In experiments on CuInSe2 (chalcopyrite, I-42d), the electron affinity is 4.58 eV (300 K). With PBE+D3, we obtain for a (110)-oriented chalcopyrite copper indium selenide surface (space group I$\bar{4}$2d, No. 122) (film thickness 6.2 Å) an electron affinity of 4.3 eV. Calculations on an ultrathin sheet of H$_{2}$P$_{2}$ZrO$_{6}$ with DFT-PBE yield an electron affinity of 2.3 eV. Measurements on SiO2 (amorphous) find an electron affinity of 0.9 eV (298 K). Calculations on a (110)-oriented silicon(IV) oxide surface (space group I$\bar{4}$, No. 82) (film thickness 6.3 Å) with HSE06@PBE yield an electron affinity of 4.3 eV. With revPBE, we obtain for the (010) surface of Y3AlO6 (space group Cm) (5.2 Å film) an electron affinity of 1.3 eV. With DFT-PBE, we obtain for a (11$\bar{2}$0)-oriented CdSnPSb surface (space group R3m, No. 160) (film thickness 6.6 Å) an electron affinity of 4.9 eV. With r²SCAN+D3(BJ), we obtain for an ultrathin sheet of ordered In$_{0.5}$Ga$_{0.5}$Se (space group C2/m, No. 12) (layer count 4) an electron affinity of 4.3 eV. With DFT-PBEsol, we obtain for a (11$\bar{2}$0)-oriented In$_{2}$NAs surface (space group R3m, No. 160) (film thickness 7.7 Å) an electron affinity of 4.5 eV. Calculations on a (10$\bar{1}$0)-oriented caesium hexafluorozirconate surface (space group P$\bar{3}$m1, No. 164) (film thickness 21.4 Å) with DFT-PBE yield an electron affinity of 0.6 eV.